First-principles data

Q: What does PBE give for CuIn4AuSn4 [C2]?
A: The density of states within about 0.2 eV of the Fermi energy is 0.443 states/eV per atom.

Q: What does PBEsol give for cubic LiMg2Ag [Fm-3m, #225] (+1.5% [111] uniaxial strain)?
A: The density of states within about 0.2 eV of the Fermi energy is 0.336 states/eV per atom, the ⟨vF⟩ is 10.43 10⁵ m/s, the elastic strain energy is 1.142 meV/atom and the applied uniaxial stress (σ > 0 for tension) is 1.462 GPa.

Task: estimate the rSCAN result for hexagonal TiCrP [P-62m, #189] (at a pressure of 10 GPa).
Answer: density of states within about 0.2 eV of the Fermi energy 0.463 states/eV per atom

Q: What does PBEsol give for tetragonal AgCuSn [I4mm, #107] (at a pressure of 8 GPa)?
A: The density of states within about 0.2 eV of the Fermi energy is 0.253 states/eV per atom and the ⟨vF⟩ is 10.83 10⁵ m/s.